Calculated properties

crystal & symmetry & case & functional & result \\
\hline
AgScTe₂ & I-42d, No. 122 & - & r²SCAN & elastic modulus C33 49.11 GPa; elastic modulus C44 9.67 GPa; ν (Hill average) 0.416; vL (polycrystal) 3.209 km/s; polycrystalline transverse sound velocity 1.220 km/s; elastic Debye temperature θD 127.1 K \\
CdMg₅Se₆ & P3m1, No. 156 & - & HSE & elastic modulus C33 83.14 GPa; elastic modulus C44 15.21 GPa; ν (Hill average) 0.343; vL (polycrystal) 4.460 km/s; polycrystalline transverse sound velocity 2.183 km/s; elastic Debye temperature θD 244.2 K \\
AgTe₂Y & I-42d, No. 122 & - & r²SCAN & elastic modulus C33 45.93 GPa; elastic modulus C44 7.29 GPa; ν (Hill average) 0.429; vL (polycrystal) 2.977 km/s; polycrystalline transverse sound velocity 1.047 km/s; elastic Debye temperature θD 106.2 K \\
Al₄CoNi₂ & R-3m, No. 166 & - & GGA-PBEsol & elastic modulus C33 156.7 GPa; elastic modulus C44 42.67 GPa; ν (Hill average) 0.397; vL (polycrystal) 5.924 km/s; polycrystalline transverse sound velocity 2.445 km/s; elastic Debye temperature θD 339.2 K \\
Na2TiN2 & P-3m1 & - & HSE & elastic modulus C33 28.63 GPa; elastic modulus C44 1.00 GPa; ν (Hill average) 0.291 \\
Cu₂P₄SiSn & I-4, No. 82 & - & GGA-PBEsol & elastic modulus C33 122.3 GPa; elastic modulus C44 31.49 GPa; ν (Hill average) 0.395 \\
Cr₈Hf₂TaTi & P-4m2, No. 115 & - & r²SCAN & elastic modulus C33 312.9 GPa; elastic modulus C44 93.29 GPa; ν (Hill average) 0.330; vL (polycrystal) 5.776 km/s; polycrystalline transverse sound velocity 2.911 km/s; elastic Debye temperature θD 402.9 K \\
Ta3PdIr2 & P4/mmm & - & GGA-PBEsol & elastic modulus C33 451.1 GPa; elastic modulus C44 142.3 GPa; ν (Hill average) 0.317; vL (polycrystal) 4.795 km/s; polycrystalline transverse sound velocity 2.484 km/s; elastic Debye temperature θD 330.7 K \\
Ga₂MgRh₂Y & P-3m1, No. 164 & - & GGA-PBEsol & elastic modulus C33 132.9 GPa; elastic modulus C44 59.72 GPa; ν (Hill average) 0.285; vL (polycrystal) 4.969 km/s; polycrystalline transverse sound velocity 2.723 km/s; elastic Debye temperature θD 350.3 K \\
BaCa₄Sr₄ & I4/mmm, No. 139 & - & GGA-PBEsol & elastic modulus C33 18.04 GPa; elastic modulus C44 13.50 GPa; ν (Hill average) 0.276; vL (polycrystal) 3.079 km/s; polycrystalline transverse sound velocity 1.712 km/s; elastic Debye temperature θD 156.9 K \\
Pt2Pd3 & I4/mmm & - & HSE & elastic modulus C33 273.3 GPa; elastic modulus C44 44.12 GPa; ν (Hill average) 0.413; vL (polycrystal) 4.142 km/s; polycrystalline transverse sound velocity 1.592 km/s; elastic Debye temperature θD 218.3 K \\
AgAlTe₂ & I-42d, No. 122 & - & GGA-PBEsol & elastic modulus C33 62.65 GPa; elastic modulus C44 23.77 GPa; ν (Hill average) 0.343; vL (polycrystal) 3.686 km/s; polycrystalline transverse sound velocity 1.802 km/s; elastic Debye temperature θD 194.1 K \\
Pt₄Se₈Te₂Zr & P3m1, No. 156 & constrained to the VPt₄Se₈Te₂ lattice & r²SCAN+D3(BJ) & elastic modulus C33 41.00 GPa; elastic modulus C44 29.17 GPa; ν (Hill average) 0.251 \\
AgIrS₂ & P-3m1, No. 164 & - & GGA-PBEsol & elastic modulus C33 146.3 GPa; elastic modulus C44 1.33 GPa; ν (Hill average) 0.443 \\
BiPd₅Zn & P4/mmm, No. 123 & - & GGA-PBEsol & elastic modulus C33 193.4 GPa; elastic modulus C44 68.45 GPa; ν (Hill average) 0.352; vL (polycrystal) 4.334 km/s; polycrystalline transverse sound velocity 2.071 km/s; elastic Debye temperature θD 271.3 K \\
CaPd₃Si₂ & P6/mmm, No. 191 & - & GGA-PBEsol & elastic modulus C33 274.9 GPa; elastic modulus C44 62.90 GPa; ν (Hill average) 0.317; vL (polycrystal) 5.511 km/s; polycrystalline transverse sound velocity 2.856 km/s; elastic Debye temperature θD 372.1 K \\
tetragonal LaVO4 & I41/amd & - & GGA-PBEsol & elastic modulus C33 297.1 GPa; elastic modulus C44 34.35 GPa; ν (Hill average) 0.364; vL (polycrystal) 5.879 km/s; polycrystalline transverse sound velocity 2.720 km/s; elastic Debye temperature θD 370.5 K \\
As₂K₂LiRb₃ & R-3m, No. 166 & - & HSE & elastic modulus C33 34.63 GPa; elastic modulus C44 3.72 GPa; ν (Hill average) 0.294; vL (polycrystal) 2.866 km/s; polycrystalline transverse sound velocity 1.549 km/s; elastic Debye temperature θD 157.8 K \\
LaO₆Pb₂Ta & R-3, No. 148 & - & GGA-PBEsol & elastic modulus C33 139.4 GPa; elastic modulus C44 48.58 GPa; ν (Hill average) 0.328; vL (polycrystal) 4.215 km/s; polycrystalline transverse sound velocity 2.134 km/s; elastic Debye temperature θD 287.0 K \\
Ag₇Rh & Fm-3m, No. 225 & - & r²SCAN & elastic modulus C33 140.8 GPa; elastic modulus C44 49.58 GPa; highest Γ-point phonon frequency of the simulation cell 182.0 1/cm; ν (Hill average) 0.374; vL (polycrystal) 3.898 km/s; polycrystalline transverse sound velocity 1.747 km/s \\
IrMoNi₃Rh₃ & P-4m2, No. 115 & - & r²SCAN & elastic modulus C33 394.4 GPa; elastic modulus C44 135.6 GPa; ν (Hill average) 0.325; vL (polycrystal) 5.775 km/s; polycrystalline transverse sound velocity 2.940 km/s; elastic Debye temperature θD 418.8 K \\
ScCl3 & P63/m & - & GGA-PBEsol & elastic modulus C33 118.5 GPa; elastic modulus C44 6.65 GPa; ν (Hill average) 0.220 \\
Sr2TeCl2 & P-3m1 & on the lattice of Ca2TeCl2 & rev-vdW-DF2 & elastic modulus C33 76.79 GPa; elastic modulus C44 38.90 GPa; ν (Hill average) 0.355 \\
scheelite-type BaO₄W & - & initial space group I41/a & r²SCAN & elastic modulus C33 85.28 GPa; elastic modulus C44 28.40 GPa; ν (Hill average) 0.319; vL (polycrystal) 3.946 km/s; polycrystalline transverse sound velocity 2.033 km/s; elastic Debye temperature θD 264.3 K \\